Calculated properties

## gas-phase reaction Hf(OtBu)4 → Hf(OtBu)3 + OtBu
PBE0-D3(BJ) results
d_reactant(Hf-O), leaving ligand: 1.918 Å
total Wiberg-Mayer bond order to the leaving ligand: 0.97
k_rel (relaxed force constant) of the bond undergoing dissociation: 389 N/m
Bader charge of the leaving ligand in the reactant: -0.67 e
unrelaxed electronic dissociation energy: 517 kJ mol⁻¹